Calculated properties

SrCu₂Si (strontium copper silicide) (space group R3̄m, rhombohedral) | HSE06 | calculated energy gap 0.00 eV
La-Pd-Cu-Al compound La₃Pd₂CuAl₃ (space group P6̄2m, hexagonal) | r2SCAN | average volume per atom 21.8 Å³ per atom